DFT results

According to r²SCAN+rVV10, orthorhombic LaMgSnBi (Pmmm) has a nearest neighbours (La–Sn) of 3.35 Å and a nearest neighbours (Mg–Bi) of 3.35 Å.